Calculated properties

* CaRu2O6(10-11) surface (P-31m), outermost layer O, subsurface O and Ru: r2SCAN meta-GGA m_loc of the uppermost Ru sites 1.20 μ_B
* LuCo2Ge2(001) surface (I4/mmm), outermost layer half a layer of Lu, subsurface Ge: r2SCAN meta-GGA m_loc of the uppermost Co sites 0.72 μ_B
* VTe4(100) surface (P4/mcc), outermost layer Te, subsurface Te and V: r2SCAN+rVV10 m_loc of the uppermost V sites 1.78 μ_B
* AgFe(SO4)2(001) surface (C2/m), outermost layer half a layer of Ag, subsurface O: r2SCAN+U m_loc of the uppermost Fe sites 4.02 μ_B